First-principles data

Formula & Symmetry & Theory & Electronic density of states near the Fermi level (within about 0.2 eV) [states/eV per atom] \\
\hline
TiZr$_{2}$Te$_{6}$ & C2/m & vdW-DF2 & 0.350 \\
dipalladium silicide (Pd$_{2}$Si) & P$\bar{6}$2m & DFT (r2SCAN) & 0.194 \\